Ba2ZnIrO6 in Fm-3m, No. 225
functional: r2SCAN and HSE06
centre of the most intense infrared absorption band: 572 1/cm
integrated molar absorption coefficient of the strongest IR band: 4589 km/mol
summed IR intensity ΣI_IR: 10021 km/mol
highest polar LO phonon frequency: 690 1/cm